Simulation summary

| compound | symmetry | theory | remark | E_f [eV per atom] |
|---|---|---|---|---|
| monoclinic Ni₄Cu₃In₃ | P2/m | HSE06 | doubtful: it includes the strain energy of another functional's geometry | 0.03 |